With r²SCAN-D4//ωB97X-D3(BJ), we obtain for gaseous Re(NH2NH)Cl4 (remark: the singlet is spin-contaminated, so the true gap may be twice this; strong spin-orbit coupling is left out) a ΔEST (singlet minus triplet) of 29.9 kJ/mol.
Calculations on gaseous Rh(NH2)Cl2 with r²SCAN-D4//ωB97X-D3(BJ) yield a ΔEST (singlet minus triplet) of 7.9 kJ/mol.
Calculations on gaseous RhO(acac)(cod) (acac: acetylacetonate, cod: 1,5-cyclooctadiene) with ωB97M-V//ωB97X-D3(BJ) (remark: the singlet is spin-contaminated, so the true gap may be twice this) yield a ΔEST (singlet minus triplet) of 18.4 kJ/mol.
With PBE0-D3(BJ)//ωB97X-D3(BJ), we obtain for gaseous Mo(EtCp)2 (remark: the singlet is spin-contaminated, so the true gap may be twice this) a ΔEST (singlet minus triplet) of 30.3 kJ/mol.
Calculations on gaseous Mo(SiBrCl2)Br3 with r²SCAN-D4//ωB97X-D3(BJ) (remark: the singlet is spin-contaminated, so the true gap may be twice this) yield a ΔEST (singlet minus triplet) of 36.0 kJ/mol.
Calculations on gaseous Co(cyclo[C(CHCH3)CHCHCHCH])(EtCp) with PW6B95-D3(BJ)//ωB97X-D3(BJ) yield a ΔEST (singlet minus triplet) of 30.1 kJ/mol.
With r²SCAN-D4//ωB97X-D3(BJ), we obtain for gaseous Mo(SiCl3)Br3 (remark: the singlet is spin-contaminated, so the true gap may be twice this) a ΔEST (singlet minus triplet) of 36.0 kJ/mol.
With r²SCAN-D4//ωB97X-V, we obtain for gaseous RuH(OH)Cl4 (remark: the singlet is spin-contaminated, so the true gap may be twice this; a structure keeps a stray imaginary mode; spin-contaminated; a species has a lower, rearranged form) a ΔEST (singlet minus triplet) of 18.0 kJ/mol.